First-principles data

- vacancy-compensated Ca-doped HfO$_{2}$ in the antipolar Pbca structure, 3.12% Ca on cation sites, 1.56% V_O on O sites, film constrained in plane to the (111) net of the polar phase, biaxially strained by +1%, own lowest-energy orientation, alloy modeled by one Hf$_{31}$CaO$_{63}$ SQS: r2SCAN+rVV10 (remark: not checked against measurements) film energy relative to the polar orthorhombic phase (Pca2_1) film -12.0 meV per formula unit
- polar orthorhombic (Pca21) Hf$_{0.5}$Zr$_{0.5}$O$_{2}$ with Ce on 6.25% of the cation sites, film constrained in plane to the (111) net of the polar phase, biaxially strained by +2%, own lowest-energy orientation, alloy modeled by one Hf$_{15}$Zr$_{15}$Ce$_{2}$O$_{64}$ SQS: HSE06 on r2SCAN+rVV10 geometries (remark: not checked against measurements) film energy relative to the polar orthorhombic phase (Pca2_1) film 0.0 meV per formula unit
- polar orthorhombic Hf$_{0.5}$Zr$_{0.5}$O$_{2}$ (space group 29) with cation-site La at 6.25% and compensating O vacancies on 1.56% of the O sublattice, film constrained in plane to the (111) net of the polar phase, biaxially strained by -1%, own lowest-energy orientation, alloy modeled by one Hf$_{15}$Zr$_{15}$La$_{2}$O$_{63}$ SQS: GGA-PBEsol (remark: not checked against measurements) film energy relative to the polar orthorhombic phase (Pca2_1) film 0.0 meV per formula unit
- tetragonal P42/nmc HfO$_{2}$ with Mg substituting 3.12% of the cation sites and charge-compensating vacancies on 1.56% of the O sites, film constrained in plane to the (001) net of the polar phase, biaxially strained by -3%, own lowest-energy orientation, alloy modeled by one Hf$_{31}$MgO$_{63}$ SQS: DFT-LDA (remark: the same calculation in r2SCAN+rVV10 missed its lab check; the tetragonal cell is distorted, and is tetragonal only on average) film energy relative to the polar orthorhombic phase (Pca2_1) film 11.7 meV per formula unit
- antipolar o-phase of HfO$_{2}$ with space group P 2_1/b 2_1/c 2_1/a (Pbca), film constrained in plane to the (111) net of the polar phase, biaxially strained by +2%, in its own energetically favored orientation: r2SCAN+rVV10 (remark: not checked against measurements) film energy relative to the polar orthorhombic phase (Pca2_1) film -8.8 meV per formula unit
- ZrO$_{2}$ (monoclinic, P21/c), film constrained in plane to the (111) net of the polar phase, biaxially strained by 0%, in its own energetically favored orientation: DFT-LDA (remark: not checked against measurements; the monoclinic phase is strongly distorted) film energy relative to the polar orthorhombic phase (Pca2_1) film 58.0 meV per formula unit
- polar orthorhombic ZrO$_{2}$ (space group 29) with cation-site Gd at 6.25% and compensating O vacancies on 1.56% of the O sublattice, film constrained in plane to the (001) net of the polar phase, biaxially strained by +3%, own lowest-energy orientation, alloy modeled by one Zr$_{30}$Gd$_{2}$O$_{63}$ SQS: r2SCAN meta-GGA (remark: not checked against measurements) film energy relative to the polar orthorhombic phase (Pca2_1) film -23.4 meV per formula unit
- monoclinic HfO$_{2}$, space group P21/c, doped with strontium (3.12% of cation sites) and containing 1.56% compensating oxygen vacancies, film constrained in plane to the (111) net of the polar phase, biaxially strained by +2%, own lowest-energy orientation, alloy modeled by one Hf$_{31}$SrO$_{63}$ SQS: r2SCAN meta-GGA (remark: not checked against measurements) film energy relative to the polar orthorhombic phase (Pca2_1) film -11.1 meV per formula unit
- polar orthorhombic ZrO$_{2}$ (space group 29) with cation-site Sr at 3.12% and compensating O vacancies on 1.56% of the O sublattice, film constrained in plane to the (001) net of the polar phase, biaxially strained by +1%, own lowest-energy orientation, alloy modeled by one Zr$_{31}$SrO$_{63}$ SQS: GGA-PBEsol (remark: not checked against measurements) film energy relative to the polar orthorhombic phase (Pca2_1) film -5.0 meV per formula unit
- polar orthorhombic (Pca21) Hf$_{0.5}$Zr$_{0.5}$O$_{2}$ with Ti on 6.25% of the cation sites, film constrained in plane to the (111) net of the polar phase, biaxially strained by +2%, own lowest-energy orientation, alloy modeled by one Hf$_{15}$Zr$_{15}$Ti$_{2}$O$_{64}$ SQS: GGA-PBEsol (remark: not checked against measurements) film energy relative to the polar orthorhombic phase (Pca2_1) film 0.0 meV per formula unit
- polar orthorhombic (Pca21) Hf0.5Zr0.5O2 with Ga on 6.25% of the cation sites and compensating vacancies on 1.56% of the O sites, clamped to the polar phase's (111) plane at +1% biaxial strain, in its own lowest orientation, one quasi-random Hf15Zr15Ga2O63 cell: GGA-PBEsol (remark: not checked against measurements) film energy relative to the polar orthorhombic phase (Pca2_1) film 0.0 meV per formula unit
- polar orthorhombic (Pca21) ZrO2 with Ti on 6.25% of the cation sites, clamped to the polar phase's (001) plane at +2% biaxial strain, in its own lowest orientation, one quasi-random Zr30Ti2O64 cell: GGA-PBEsol (remark: not checked against measurements) film energy relative to the polar orthorhombic phase (Pca2_1) film -10.0 meV per formula unit